crystal & symmetry & case & theory & result \\
\hline
AgTl2AlF6 & Fm-3m & - & HSE & lowest optical phonon at the zone centre (negative if imaginary) 30.48 cm⁻¹ \\
SnGeSi & P3m1, #156 & - & SevenNet-l3i5 (machine-learned potential) & lowest optical phonon at the zone centre (negative if imaginary) 47.34 cm⁻¹ \\
Ba2CaLaSb2 & P-4m2 & - & GGA-PBEsol & lowest optical phonon at the zone centre (negative if imaginary) 24.97 cm⁻¹ \\
CaMg5P4 & P-3m1 & - & GGA-PBEsol & lowest optical phonon at the zone centre (negative if imaginary) 90.80 cm⁻¹; mean electronic relative permittivity 8.716; long-wavelength refractive index (mean over directions) 2.952; birefringence (extraordinary less ordinary index) 0.115 \\
Ti$_2$Pt$_2$AlSb & I$\bar{4}$2d, #122 & - & GGA-PBEsol & lowest optical phonon at the zone centre (negative if imaginary) 94.38 cm⁻¹ \\
Cu$_2$SiO$_3$ & Cmc2$_1$, #36 & biaxially strained by +0.8% in the (100) plane & rVV10 & lowest optical phonon at the zone centre (negative if imaginary) 55.15 cm⁻¹ \\
Ag$_2$SiSe$_3$ & P2$_1$/c, #14 & under uniaxial strain of -3.6% in the [010] direction & GGA-PBEsol & lowest optical phonon at the zone centre (negative if imaginary) 25.45 cm⁻¹ \\
Zr$_2$V$_3$Mn & R$\bar{3}$m, #166 & - & r²SCAN & lowest optical phonon at the zone centre (negative if imaginary) 159.0 cm⁻¹ \\
Hf$_4$Al$_2$CN & P$\bar{3}$m1, #164 & - & PET-MAD-S 1.6 (machine-learned potential) & lowest optical phonon at the zone centre (negative if imaginary) 57.69 cm⁻¹ \\
Mg$_4$LaZn$_3$ & P4/mmm, #123 & - & PET-MAD-S 1.6 (machine-learned potential) & lowest optical phonon at the zone centre (negative if imaginary) 69.18 cm⁻¹ \\
LaPt3P & P4mm & - & HSE & lowest optical phonon at the zone centre (negative if imaginary) 77.90 cm⁻¹ \\
tetragonal YC2 & I4/mmm & - & HSE & lowest optical phonon at the zone centre (negative if imaginary) 331.7 cm⁻¹ \\